DFT results

We ran PBEsol on ZnHgTi2O6 [R3] (+1.2% uniaxial strain along [0001]) (remark: without LO-TO splitting) and found that its highest-frequency Γ mode without LO–TO splitting is 673 cm-1.

We ran r2SCAN on CsLi2Bi [Pmmn] and found that its formation energy per atom is -0.62 eV per atom.

We ran GFN1-xTB (tight binding) on Ga4SbAs3 [P-43m] and found that its mean atomic volume is 25.3 Å³/atom.

When orthorhombic Sb2Se3 [Pnma] (-3% biaxial strain in the (010) plane, other dimensions held) is calculated with optB88-vdW, the calculated direct band gap is 0.842 eV. Measurements on unstrained Sb2Se3 (orthorhombic, Pnma) find a smallest direct gap of 1.17 eV (298 K).

When Gd3RbK2S6 [C2/m] is calculated with SevenNet-l3i5 (machine-learned potential), the mean atomic volume is 27.4 Å³/atom.

When Sc3YAl2N6 [P-3m1] is calculated with vdW-DF2, the orientationally averaged effective hole mass (harmonic average) is 0.455 m_0.

When Lu2PbI2 [R-3m] is calculated with rVV10, the electronic density of states near the Fermi level (within about 0.2 eV) is 0.142 states/eV per atom.

We ran PBEsol on RbCaH2F [P4/mmm] (remark: without LO-TO splitting) and found that its highest-frequency Γ mode without LO–TO splitting is 1134 cm-1.

We ran WC on ScInS2 [R-3m] and found that its mean atomic volume is 21.7 Å³/atom.

We ran PET-OMAD-S+D3(BJ) (machine-learned potential) on SrYAgTe3 [Cmcm] and found that its lowest optical-branch frequency at the BZ center (negative for an imaginary mode) is 34.88 cm-1.

When Ge5Si3 [Pm] is calculated with MACE-MPA-0 (machine-learned potential) (remark: without LO-TO splitting), the highest-frequency Γ mode without LO–TO splitting is 333 cm-1.

When CsAuCdSe2 [Cmme] is calculated with WC, the mean atomic volume is 29.9 Å³/atom.

We ran SevenNet-l3i5 (machine-learned potential) on HfMoGe [Pnma] (+4.5% biaxial strain in the (100) plane, other dimensions held) and found that its energy relative to the unstrained structure is 74.63 meV/atom and its average in-plane stress (tensile positive) is 13.71 GPa.

We ran PBEsol on Ag3Ge [Pm-3m] and found that its formation energy per atom is 0.07 eV per atom.

When Ruddlesden-Popper Ba2ZrO4 (+4.5% shear strain between [110] and [001]) is calculated with HSE06, the calculated direct band gap is 4.782 eV, the energy relative to the unstrained structure is 5.134 meV/atom and the shear stress component is 2.183 GPa.

When CsAgPo [P4/nmm] (+2% biaxial strain in the (001) plane) is calculated with PET-MAD-S 1.6 (machine-learned potential), the lowest optical-branch frequency at the BZ center (negative for an imaginary mode) is 15.16 cm-1.

When Ni3PdSi8 [Pm-3m] is calculated with PBEsol, the electronic density of states near the Fermi level (within about 0.4 eV) is 0.289 states/eV per atom, the maximum phonon frequency at Γ (simulation cell) is 414.4 cm-1 and the ΔE_mix vs. Fm-3m NiSi2 and Fm-3m PdSi2 is 13.10 meV/atom.

We ran SevenNet-l3i5 (machine-learned potential) on Hf3TiBi2P2 [P3m1] and found that its mean atomic volume is 21.1 Å³/atom.

We ran HSEsol on Sr2NbO4 [I4/mmm] (+2% uniaxial strain along [110], other dimensions held) (remark: without LO-TO splitting) and found that its highest-frequency Γ mode without LO–TO splitting is 604 cm-1.

We ran Stillinger-Weber (force field) on Cd2Hg2SeS2Te [Pm] (-1% uniaxial strain along [010]) (remark: without LO-TO splitting) and found that its highest-frequency Γ mode without LO–TO splitting is 355 cm-1.

We ran r2SCAN on NiMoO3 [R-3] and found that its magnetic moment is 0.20 μB/atom.

We ran mTASK on FeGa [Pm-3m] (on the lattice of FeAl) and found that its magnetic moment is 1.20 μB/atom.

We ran HSE06 on Mg2Hg2ZnS5 [R3m] (-0.75% biaxial strain in the (11-20) plane) and found that its mean atomic volume is 23.2 Å³/atom.

When HfTa4Mo [P-1] is calculated with N12, the mean atomic volume is 17.8 Å³/atom.